DFT results

## cubic Li4Ag8ZnGa3 (No. 221)
DFT (PBEsol) results
ρ_calc: 7.997 g/cm3
average nearest-neighbor distance: 2.694 Å
cell length a: 6.231 Å
average distance from Ga to its 8 nearest neighbors: 2.701 Å
average distance from Zn to its 8 nearest neighbors: 2.690 Å

## monoclinic Ba3SrPb4 (No. 8)
DFT (PBE) results
ρ_calc: 6.686 g/cm3
average nearest-neighbor distance: 3.402 Å
cell length a: 10.63 Å
unit-cell edge length b: 9.655 Å
lattice constant c: 6.958 Å
angle between the a and c axes of the conventional cell: 112.4 deg

## rhombohedral AlInSc2O6 (No. 146)
DFT (PBEsol) results
ρ_calc: 4.948 g/cm3
average nearest-neighbor distance: 1.977 Å
cell length a: 5.218 Å
lattice constant c: 13.99 Å
average distance from In to its 6 nearest neighbors: 2.207 Å
average distance from Al to its 6 nearest neighbors: 1.942 Å

## PtAlGa (F-43m)
DFT (PBEsol) results
ρ_calc: 9.434 g/cm3
average nearest-neighbor distance: 2.555 Å
average distance from Ga to its 4 nearest neighbors: 2.555 Å
average distance from Al to its 4 nearest neighbors: 2.555 Å

## CaRuO3 (I4/mcm)
DFT (PBEsol) results
ρ_calc: 5.563 g/cm3
average nearest-neighbor distance: 2.028 Å
cell length a: 5.466 Å
lattice constant c: 7.558 Å
average distance from Ca to its 12 nearest neighbors: 2.731 Å

## Cd2Hg2Mg3ZnSe8 (Cm)
DFT (PBE) results
ρ_calc: 5.168 g/cm3
average nearest-neighbor distance: 2.585 Å
cell length a: 12.09 Å
unit-cell edge length b: 8.616 Å
lattice constant c: 8.612 Å
angle between the a and c axes of the conventional cell: 90.00 deg

## HfZrSn2O8 (P222)
DFT (PBE) results
ρ_calc: 7.623 g/cm3
average nearest-neighbor distance: 2.044 Å
cell length a: 5.080 Å
unit-cell edge length b: 5.164 Å
lattice constant c: 5.275 Å
average distance from Zr to its 4 nearest neighbors: 2.170 Å

## tetragonal NaLiCu2TiSe4 (No. 111)
DFT (PBE) results
ρ_calc: 3.981 g/cm3
average nearest-neighbor distance: 2.495 Å
cell length a: 5.827 Å
lattice constant c: 6.397 Å
average distance from Cu to its 4 nearest neighbors: 2.488 Å
average distance from Li to its 4 nearest neighbors: 2.663 Å